Calculated properties

SrIn2Bi2 (space group P6_3/mmc, #194), ISPIN = 1 by r2SCAN+rVV10 → formation energy per atom -0.48 eV/atom